Calculated properties

Crystal  Symmetry  Case  Theory  Theoretical band gap [eV]
HgSn3SbAs  P2_1/m  -  r²SCAN+D3(BJ)-ATM  0.00
Ca3Ag2Zn  Cmmm  (100) surface, 10.2 Å film  PBEsol  0.00
Cs2ZrCl4Br2(110)  C2/m  12.7 Å thick layer  HSE06  4.54
CaPdCuGa2  I-4m2  -  HISS  0.00
ZrTi2Ir2RhIn3  Amm2  -  r2SCAN  0.00
La2SnI2  P-3m1  isolated sheet, number of layers: 3  HSE06+D3  0.52
Ge2Mg2S3Te  Cm  -  PBEsol  0.75
Sc5CO5(100)  C2/m  4.7 Å thick layer  r2SCAN  0.00
Sr3Mg2Al4  C2/m  (010) surface, 4.8 Å film  HSE06  0.00
Cs3TlGa2O6  C2/m  -  HSE06  3.05
VSnO4  I41md  -  LDA  0.00
Sn2PbCd2S5  C2/m  -  HSE06  0.86